Calculated properties

## OH-terminated α-cristobalite SiO2(101) with 4.9 OH nm⁻² as single silanols, reaction Ge-O-H* + SiH(NMe2)3 → Ge-O-SiH(NMe2)2* + HNMe2 (next cycle's ligand exchange; following O-H* + GeCl4 → O-GeCl3* + HCl and then O-GeCl3* + H2O → O-GeCl2(OH)* + HCl and then O-GeCl2(OH)* + H2O → O-GeCl(OH)2* + HCl and then O-GeCl(OH)2* + H2O → O-Ge(OH)3* + HCl; the grafted Ge is bonded to one O of the surface), 1.63 nm² cell
r²SCAN+rVV10 results
change in the cell's outward dipole (after the step, with any gaseous product gone, from the surface before the step): 0.31 e Å

## silicon (100) surface in the 2×1 reconstruction with one hydrogen atom at each end of every dimer, etch step (*Si)2(*SiH)SiH + Br(g) → (*Si)2(*SiH)Si• + HBr(g) (Br• taking H), 1.18 nm² cell
r²SCAN+rVV10 results
change in the cell's outward dipole (after the step, with any gaseous product gone, from the surface before the step): -0.01 e Å

## germanium (100) surface in the 2×1 reconstruction with one fluorine atom at each end of every dimer, etch step (*Ge)2(*GeF)GeF + F2(g) → (*Ge)(*GeF)GeF2 + *GeF (F2 breaking the Ge-Ge back bond), 1.28 nm² cell
r²SCAN+rVV10 results
change in the cell's outward dipole (after the step, with any gaseous product gone, from the surface before the step): -0.10 e Å

## clean GaP(001)-2×4 mixed-dimer model, reaction Sb(CH3)3(g) → Sb(CH3)2* + CH3* (dissociative adsorption; Sb(CH3)2 goes to the P atom and CH3 to the Ga atom) at the two atoms of one dimer (bare Ga and bare P), 2.36 nm² cell
r²SCAN+rVV10 results
change in the cell's outward dipole (at the transition state, from the surface before the step): 0.28 e Å
change in the cell's outward dipole (with the products adsorbed, from the surface before the step): 0.45 e Å